Computed values

According to GGA-PBEsol, TlPbI$_3$ (Cmcm) (+3.6% biaxial strain in the (001) plane) has an electron effective mass m* of 0.37 mₑ.
At the r²SCAN level, Pb3ZnS4 (R-3m) shows an electron effective mass m* of 0.28 mₑ.
At the MS2 level, KInSe$_2$ (I$\bar{4}$2d) shows an electron effective mass m* of 0.30 mₑ.
At the r²SCAN level, LaScAl2O6 (P4/mmm) (+1.5% shear strain between [100] and [001]) shows an electron effective mass m* of 0.80 mₑ.
According to WC, Sr$_3$WO$_6$ (C2/m) has an electron effective mass m* of 0.93 mₑ.
At the GGA-PBEsol level, Sr3Al2O6 (I4/mmm) shows an electron effective mass m* of 0.55 mₑ.
According to WC, Li$_2$BaNb$_2$O$_7$ (I4/mmm) has an electron effective mass m* of 0.40 mₑ.
At the TASK level, MgZn$_3$Se$_2$Te$_2$ (Pmm2) shows an electron effective mass m* of 0.19 mₑ.
According to N12, HfO$_3$ (Cmcm) has an electron effective mass m* of 1.05 mₑ.
According to SCAN, PbGe3O8 (C2/m) (-1.6% uniaxial strain along [010]) has an electron effective mass m* of 0.20 mₑ.
At the rSCAN level, BaSrZr$_2$O$_6$ (Imm2) shows an electron effective mass m* of 0.67 mₑ.
At the WC level, Al$_5$PAs$_2$Sb$_2$ (I$\bar{4}$m2) shows an electron effective mass m* of 0.18 mₑ.
At the DFT-LDA level, RbBrF (I4/mmm) shows an electron effective mass m* of 0.93 mₑ.
At the MVS level, ScOCl (Pmmn) (remark: doubtful) shows an electron effective mass m* of 1.78 mₑ.
At the GLLB-SC level, Mg$_2$GeS$_4$ (P$\bar{3}$m1) shows an electron effective mass m* of 0.35 mₑ.
When Ar (solid, Fm-3m) is measured, the electron mass is 0.5 m_e (from Wannier series of Xe impurity, impurity exciton spectra). At the HSE06+D3 level, bcc Ar (Im$\bar{3}$m) shows an electron effective mass m* of 0.61 mₑ.
At the GGA-PBEsol level, MgVSbO$_6$ (Cm) shows an electron effective mass m* of 2.75 mₑ.
At the TASK level, Ag2InGaO4 (P-3m1) shows an electron effective mass m* of 0.35 mₑ.
At the rVV10 level, COTe (R3m) shows an electron effective mass m* of 0.94 mₑ.
When CdTe (F-43m) is measured, the electron mass is 0.11 m_e (298 K). At the GLLB-SC level, CdTe (R$\bar{3}$m) shows an electron effective mass m* of 0.15 mₑ.
At the GGA-PBEsol level, AgYPo$_2$ (Fd$\bar{3}$m) shows an electron effective mass m* of 0.11 mₑ.
According to TASK, CsHgSbCl$_6$ (P312) has an electron effective mass m* of 2.55 mₑ.
According to r2SCAN+D3(BJ), CSe2 (P42/mnm) (at 3 GPa) (remark: doubtful) has an electron effective mass m* of 0.65 mₑ.
At the GGA-PBEsol level, Ba$_4$BiI$_5$ (Immm) (+1.12% shear strain between [010] and [001]) shows an electron effective mass m* of 0.39 mₑ.
At the rSCAN level, InBiSe$_2$ (R3m) (+1% uniaxial strain along [1-100]) shows an electron effective mass m* of 0.22 mₑ.
At the EV93 level, BaSr$_2$Mg$_3$O$_6$ (C2) shows an electron effective mass m* of 0.44 mₑ.
At the DFT-LDA level, C$_2$H$_5$N$_3$O$_3$ (Cc) shows an electron effective mass m* of 2.16 mₑ.
At the DFT-LDA level, BiAlB$_2$O$_6$ (C2) (+1.12% shear strain between [100] and [010]) shows an electron effective mass m* of 0.84 mₑ.
At the GGA-PBEsol level, pyrochlore Bi2Sn2O7 (Fd-3m) (-1% biaxial strain in the (110) plane) shows an electron effective mass m* of 0.38 mₑ.
At the r²SCAN level, LiAgC$_2$ (P$\bar{6}$m2) (+3% biaxial strain in the (0001) plane) shows an electron effective mass m* of 0.35 mₑ.
According to BEEF-vdW, Hg2Mg4SeTe5 (P3m1) (remark: doubtful: the gap is so narrow that the bands may be inverted) has an electron effective mass m* of 0.05 mₑ.
According to GGA-PBEsol, YInN$_2$ (C2/m) has an electron effective mass m* of 0.17 mₑ.